- Co(0001) with 1 ML H in fcc hollow sites versus amorphous SiO₂ with 4.1 OH per nm², initial uptake of Mo(CO)6 with no inhibitor, under 10 Pa of precursor: transition-state theory on optB88-vdW//r2SCAN+rVV10 (no better than guessing on published processes) (remark: r2SCAN+rVV10 missed its lab check on sticking probabilities; first steps on ideal surfaces, not a film's selectivity; one patch of a glass that a learned potential made; the limits are for a further step that takes 1 s or no time; the slab has a lower form; this approach missed its lab check on selectivity) lower limit of log10 of the uptake rate on H-covered Co over that on SiO2 (150 °C) -11.3, lower limit of log10 of the uptake rate on H-covered Co over that on SiO2 (250 °C) -11.7, lower limit of log10 of the uptake rate on H-covered Co over that on SiO2 (350 °C) -11.9, upper limit of log10 of the uptake rate on H-covered Co over that on SiO2 (150 °C) -7.1, upper limit of log10 of the uptake rate on H-covered Co over that on SiO2 (250 °C) -5.8, upper limit of log10 of the uptake rate on H-covered Co over that on SiO2 (350 °C) -4.9